First-principles data

According to SevenNet-l3i5 (machine-learned potential), Zr4NiCu (I422) has a ΔE_f of -0.2 eV per atom.
At the DFT-r2SCAN level, Ta2AsP (Imm2) (Imm2 order with 50% unlike pairs) shows a DOS within ~0.4 eV of E_F of 0.192 states/eV per atom and an E_rel (reference: Imm2 ordering, 17% unlike pairs) of -2.943 meV per atom.